Calculated properties

When alpha-MnTe (space group P63/mmc) is calculated with r2SCAN+rVV10, the phonon mean free path at 50% cumulative lattice thermal conductivity at 300 K (BTE, r2SCAN) is 6.7 nm and the four-phonon (4ph) share of scattering among the phonons responsible for heat transport at 300 K from the Peierls–Boltzmann equation in r2SCAN is 14.2 %. When CdBe3Se4 (space group I-42m) (carriers: holes) is calculated with PBEsol, with the gap widened to HSE06's, the ion-clamped dielectric constant (Eg increased to the HSE06 value) is 5.8 and the static dielectric constant with the band gap corrected to the HSE06 value is 8.4. When the (211) surface plane of Sr2C3 (space group I-43d, no. 220) is calculated with r2SCAN meta-GGA, the E_surf is 0.62 J m-2. We ran HSE06 hybrid DFT on TmAgPo2 (space group P-3m1) (remark: 4f levels left out) and found that its computed band gap is 0.96 eV. When Na4Ga3Ti3O12I (space group P-43n, no. 218) is calculated with r2SCAN meta-GGA, the ε∞ (r2SCAN) is 2.79. When the (102) surface plane of InSn (space group P4/mmm, no. 123) is calculated with r2SCAN+rVV10 (remark: perhaps lowered by a distortion), the E_surf is 0.53 J m-2. When K6AlO3 (space group P-1, no. 2) (wavelength: 633, thickness: 10) is calculated with r2SCAN meta-GGA, the average C_abs/V of a small sphere in water (λ = 400–700 nm) is 8.7 μm² per μm³, the average C_abs/V of a small sphere in water (λ = 700–1350 nm) is 54.9 μm² per μm³ and the mean interband contribution to Im ε between 800 and 2500 nm is 6.2. We ran r2SCAN meta-GGA on the (111) surface of Ba2Pd (space group Fd-3m) (another cut) and found that its E_surf is 0.36 J m-2.